Calculated properties

PtPd2 (I4/mmm), +2% uniaxial strain along [100]
functional: PBE
c lattice constant: 11.69 Å
crystal density: 14.62 g/cm3
mean nearest-neighbour distance: 2.785 Å
distance from platinum to the closest atom in its first coordination shell: 2.786 Å
largest Pt–ligand distance in the first coordination shell: 2.844 Å
mean strain normal to the load axis: -0.760 %

RuCo5 intermetallic (P-3m1), -3.6% biaxial strain in the (0001) plane
functional: SevenNet-l3i5 (machine-learned potential)
E_strain: 41.31 meV/atom
direction-averaged in-plane stress σip (positive for tension): -15.49 GPa

rubidium vanadium molybdenum oxide Rb2VMo3O12 (C2)
functional: PBE+U
net magnetization: 0.06 μB/atom

PtIr3GeSi3 (Pm)
functional: MACE-MPA-0 (machine-learned potential)
remark: without LO-TO splitting
highest optical phonon frequency at Γ: 401 1/cm

indium gallium selenide In5Ga3Se8 (P3m1)
functional: r2SCAN+D3(BJ)
lattice parameter a: 3.916 Å
c lattice constant: 33.23 Å
crystal density: 5.324 g/cm3
mean nearest-neighbour distance: 2.578 Å

Sr2MnOsO6 (P4/mmm)
functional: PET-OMat-S (machine-learned potential)
minimum optical phonon frequency ω_min at the Γ point (imaginary modes negative): -119.1 1/cm

Hf3Zr2N5 (R-3m)
functional: LDA
calculated band gap: 0.00 eV

Hg11Ga4P4Cl16 (C2/m), -2% uniaxial strain along [001]
functional: LDA
remark: doubtful
directional harmonic mean hole mass ⟨1/mh*⟩⁻¹: 7.268 m0

hafnium zirconate (I41/a), +1.6% uniaxial strain along [001]
functional: PET-MAD-S 1.6 (machine-learned potential)
E_strain: 2.601 meV/atom
uniaxial stress (tension positive): 4.459 GPa

InAl4BN6 (P3m1)
functional: PBEsol
ΔHf: -0.97 eV atom⁻¹

cerium zirconium oxide Ce3ZrO8 (P4/mmm), started as P-4m2
functional: PBE
remark: doubtful: it includes the strain energy of another functional's geometry
E − E(P4/mmm): -0.04 meV/atom

nickel phosphorus triselenide (R3), -1.5% biaxial strain in the (0001) plane
functional: r2SCAN+rVV10
strain along the (0001) plane normal: 0.817 %

platinum palladium nickel germanide Pt2PdNiGe4 (Pm)
functional: PET-OMat-S (machine-learned potential)
bulk modulus: 131 GPa

Ga5Al3Sb3As5 (P3m1)
functional: PET-OMAD-S (machine-learned potential)
minimum optical phonon frequency ω_min at the Γ point (imaginary modes negative): 25.16 1/cm

hafnium titanium niobium nitride HfTiNbN3 (P3m1)
functional: LDA
density of states within about 0.2 eV of the Fermi energy: 0.369 states/eV per atom

zinc germanium dinitride (P-6m2)
functional: SCAN
density of states within about 0.2 eV of the Fermi energy: 0.217 states/eV per atom
average vF: 2.953 10⁵ m/s